Compound  Space group  System  Method  Distance from the La atom to its nearest neighbour, S (charge -3) [Å]  Displacement of the La atom from the lattice site (charge -3) [Å]
2H-MoS₂  P6₃/mmc, no. 194  La_{Mo}  HSE  2.67  0.03